We ran r2SCAN on a Ga atom (bonded to 5 O; 3.67 Å from the defect) at interstitial H (charge -1; as H on metal; nearest metals Ga at 1.6 Å, Ga at 2.1 Å, Ga at 2.5 Å, Ga at 3.0 Å and Ga at 3.7 Å) in a-Ga-Zn-O (cation ratio Ga:Zn = 5:1) (remark: not checked against measurements; a learned potential made the glass; usually not the lowest form at this charge; includes a lasting rearrangement of the glass; without the cell's charged background, about 0.2 eV higher per unit of positive charge; with the core hole its sign may differ) and found that its initial-state Ga 1s binding-energy shift (relative to its element's mean in the defect-free film) is 0.37 eV and its initial-state Ga 1s binding-energy shift (relative to the same atom without the defect) is 0.06 eV.
When a Ga atom (bonded to 4 O; 3.92 Å from the defect) at an O vacancy holding one H (charge +1; as H on metal; the missing O was bonded to 2 Ga and 1 Zn; nearest metals Ga at 1.9 Å, Ga at 1.9 Å, Zn at 2.3 Å, Zn at 3.6 Å and Zn at 3.7 Å) in amorphous multicomponent oxide with In, Ga and Zn cations in a mole ratio of 1:4:1 is calculated with r2SCAN (remark: not checked against measurements; a learned potential made the glass; without the cell's charged background, about 0.2 eV higher per unit of positive charge; with the core hole its sign may differ), the initial-state Ga 1s binding-energy shift (relative to its element's mean in the defect-free film) is -0.18 eV and the initial-state Ga 1s binding-energy shift (relative to the same atom without the defect) is 0.10 eV.
We ran r2SCAN on a Ga atom (neighbours O at 1.81, 1.82, 1.89 and 1.93 Å; nearest metal Ga at 2.79 Å; 2.06 Å from the defect) at an O vacancy (charge +2; the missing O was bonded to 3 Ga; nearest metals Ga at 1.7 Å, Ga at 2.1 Å, Ga at 2.2 Å, Ga at 2.5 Å and Ga at 3.3 Å) in a-In-Ga-O (cation ratio In:Ga = 1:5) (remark: not checked against measurements; a learned potential made the glass; without the cell's charged background, about 0.2 eV higher per unit of positive charge; with the core hole its sign may differ) and found that its initial-state Ga 1s binding-energy shift (relative to its element's mean in the defect-free film) is 0.44 eV and its initial-state Ga 1s binding-energy shift (relative to the same atom without the defect) is 0.50 eV.
When a Ga atom (bonded to 4 O; 3.61 Å from the defect) at an O vacancy holding one H (charge -1; as H on metal; the missing O was bonded to 2 Ga and 2 Zn; nearest metals Ga at 1.8 Å, Zn at 2.1 Å, Zn at 2.1 Å, Ga at 2.4 Å and Ga at 3.3 Å) in amorphous Ga-Zn oxide (Ga:Zn = 2:1) is calculated with r2SCAN (remark: not checked against measurements; a learned potential made the glass; metals trap two of the electrons; includes a lasting rearrangement of the glass; without the cell's charged background, about 0.2 eV higher per unit of positive charge; with the core hole its sign may differ), the initial-state Ga 1s binding-energy shift (relative to its element's mean in the defect-free film) is 0.07 eV and the initial-state Ga 1s binding-energy shift (relative to the same atom without the defect) is -0.06 eV.